Calculated properties

O vacancy with 2 added H atoms near the amorphous HfO₂/amorphous In₃GaZn₂O₈ interface, 0.0 Å from interface 2 on the amorphous HfO₂ side by r2SCAN meta-GGA (remark: one site in one model; includes a wider rearrangement of the stack; a lower structure may be missing; the passivant doesn't stay bonded at the defect; a nearby site is lower; a lower state of another sort isn't counted; not checked against measurements) => interstitial-H binding energy (positive if bound) relative to 2 separate H_i 5.6 Å into amorphous HfO₂, Fermi energy at the a-In₃GaZn₂O₈ VBM -0.71 eV, EB (bound if positive) relative to 2 separate interstitial H atoms at 5.6 Å in a-HfO₂, for EF = E_midgap(a-In₃GaZn₂O₈) -0.71 eV, binding energy (positive if bound) relative to 2 separate atoms of interstitial H 5.6 Å into the amorphous HfO₂, Fermi level at the CBM of amorphous In₃GaZn₂O₈ -0.71 eV